gas-phase dissociative electron attachment e⁻ + PMe2(SMe) → PMe(SMe) + CH3⁻; CCSD(T)//ωB97X-D3(BJ) (remark: not checked against measurements); thermochemical threshold energy at 0 K: 2.83 eV
trisilylamine adsorbed on hydroxylated wurtzite ZnO(10-10), with 3.0 terminal OH, 3.0 bridging OH and 3.0 H2O per nm², coverage 0.75 per nm², intact; r2SCAN+rVV10 (remark: not checked against measurements; at best metastable, as a reacted form is lower in r2SCAN+rVV10); adsorption energy (negative if bound): -0.62 eV
4H-SiC in P63mc, interstitial F next to interstitial F, 4H polytype, charge -1, spin 1/2, about Cs symmetry, nucleus: Si with 4 C at 1.89 Å, 3.04 Å from the atom with the most spin; PBEsol on HSE06 geometries (remark: this charge is never the stable one; the isotropic part lacks core polarization); isotropic ²⁹Si hyperfine coupling a: -14.9 MHz; axial ²⁹Si hyperfine coupling b (A∥ = a + 2b): -0.78 MHz
o-HfO₂ in Pca2₁, orthorhombic, arsenic at an interstitial site, growth conditions chosen to minimise the dopant's formation energy, As chemical potential 0 eV referenced to the element; r2SCAN with HSE06 band edges (remark: a lower state may be missing; not converged with the cell's size; not checked against measurements); formation energy with Fermi level at valence band top (charge +3): -1.90 eV; formation energy with Fermi level in mid gap: 7.22 eV
amorphous Ga-Zn oxide (Ga:Zn = 2:1), Zn atom (bonded to 4 O; 3.63 Å from the defect) at an O vacancy (charge 0; the missing O was bonded to 3 Ga; nearest metals Ga at 1.6 Å, Ga at 1.7 Å, Ga at 2.4 Å, Ga at 2.8 Å and Zn at 3.1 Å); LAK on r2SCAN geometries (remark: such values missed their lab check; a learned potential made the glass; includes a lasting rearrangement of the glass); quadrupole coupling C_Q of ⁶⁷Zn: 25.1 MHz
gas-phase reaction Si(CH3)3(NHSi(CH3)3) + Si(OH)(CH3)(OSiH3)2 → Si(CH3)(OSiH3)2(OSi(CH3)3) + Si(CH3)3(NH2), second reactant: a molecular model of a silanol beside a methyl; surface modeled: a low-k organosilicate; ωB97X-D3(BJ); activation entropy at 298 K and 1 bar (from separated reactants, singlet path): -237.7 J/(mol K); zero-point contribution to the activation enthalpy (from separated reactants, singlet path): 12.5 kJ/mol
wurtzite-structure AlN with 16.7% of its cation sites occupied by In, (0001) film, equibiaxial strain -1%, one SQS realization (Al₄₀In₈N₄₈), single polarization domain; DFT (PBEsol) (remark: the same calculation in r2SCAN+rVV10 missed its lab check); piezoelectric constant d33,f of a clamped film (along its normal): 3.40 pm/V
gas-phase reaction Zr(MeCp)2Me(OMe) + H2O → Zr(MeCp)2Me(OH) + MeOH; CCSD(T)//PBE0-D3(BJ) (remark: not checked against measurements; the saddle lies below the separated products; the barrier from the reactants' complex may be much higher); activation enthalpy at 298 K (one step, from separated reactants): 10.4 kJ/mol